Calculated properties

formula & case & theory & remark & result \\
\hline
amorphous InGaZnO4 & In atom (with a share of the trapped electrons; neighbours O at 2.12, 2.18, 2.19 and 2.27 Å; nearest metal Ga at 2.69 Å; 5.23 Å from the defect) at interstitial H (charge -1; as a hydroxyl; nearest metals Ga at 2.4 Å, Zn at 2.7 Å, In at 2.7 Å, Ga at 2.9 Å and Ga at 3.0 Å) & r2SCAN ΔSCF & not checked against measurements; a learned potential made the glass; metals trap two of the electrons, and in HSE06 such forms are almost never as stable as charge +1; includes a lasting rearrangement of the glass; without the cell's charged background, about 0.2 eV higher per unit of positive charge & In 3d chemical shift in binding energy, referenced to the average of all In sites in the defect-free film -0.48 eV \\
amorphous In2O3 & In atom (neighbours O at 2.06, 2.14 and 2.17 Å; H at 1.78 and 2.20 Å; nearest metal In at 3.35 Å; 1.78 Å from the defect) at an O vacancy holding two H (charge 0; as two H on metals; the missing O was bonded to 4 In; nearest metals In at 2.0 Å, In at 2.1 Å, In at 2.9 Å, In at 3.2 Å and In at 3.6 Å) & HSE06 ΔSCF on r2SCAN geometries & not checked against measurements; a learned potential made the glass; the structure isn't a minimum in HSE06 & In 3d chemical shift in binding energy, referenced to the average of all In sites in the defect-free film 0.33 eV \\
amorphous InGaZnO_x (In/Ga/Zn molar ratio 2/1/1) & In atom (neighbours O at 2.09, 2.10, 2.16, 2.18 and 2.25 Å; nearest metal In at 3.09 Å; 2.19 Å from the defect) at an O vacancy (charge +2; the missing O was bonded to 2 In and 1 Ga; nearest metals In at 2.2 Å, Ga at 2.9 Å, Zn at 3.2 Å, In at 3.4 Å and Ga at 3.8 Å) & r2SCAN ΔSCF & not checked against measurements; a learned potential made the glass; without the cell's charged background, about 0.2 eV higher per unit of positive charge & In 3d chemical shift in binding energy, referenced to the average of all In sites in the defect-free film 0.46 eV \\
amorphous In3GaZn2O8 with an amorphous Al2O3 overlayer & In atom (bonded to 5 O at 2.05 to 2.18 Å; 2.5 Å from the defect's centre; 5.0 Å into the amorphous In3GaZn2O8 from the interface) at an O vacancy with added F (charge +1; 2.6 Å into the amorphous In3GaZn2O8 from the interface) in a stack & PBEsol ΔSCF on HSE06 geometries & atoms' shifts narrowly missed their lab check; one small model of the interface & In 3d binding energy shift relative to the average inside the defect-free amorphous In3GaZn2O8 0.29 eV; In 3d ΔBE (initial-state part, ref. mean BE inside a-In3GaZn2O8 without the defect) 0.25 eV; In 3d final-state shift, referenced to the mean peak position in the interior of the pristine amorphous In3GaZn2O8 0.04 eV \\